Relaxed structures from a DFT study of the gas-phase oxidative addition Pt(CH2CHCH2)2 + HBr → PtH(CH2CHCH2)2Br

They can include metastable forms and fragments. Learned potentials proposed many of the starting structures.

A free molecule (1 Br, 6 C, 11 H and 1 Pt atoms, singlet), relaxed in ωB97X-D3(BJ):
19
pbc="F F F"
Pt 0.013 -0.006 0.018
Br 1.386 -0.769 2.047
C -1.753 0.723 1.1
H -2.415 1.159 0.347
H -1.593 1.324 1.999
C -1.633 -0.688 1.229
H -1.274 -1.075 2.187
C -1.546 -1.551 0.104
H -1.238 -2.583 0.286
H -2.182 -1.392 -0.771
C 1.706 -0.676 -1.206
H 2.402 -1.072 -0.464
H 1.518 -1.302 -2.082
C 1.522 0.726 -1.344
H 1.102 1.097 -2.286
C 1.496 1.592 -0.218
H 1.154 2.618 -0.374
H 2.172 1.426 0.623
H -0.835 0.448 -1.197
